DFT results

Task: estimate the optB88-vdW result for LuGaN<sub>2</sub> (space group R-3m).
Answer: calculated smallest direct gap 1.538 eV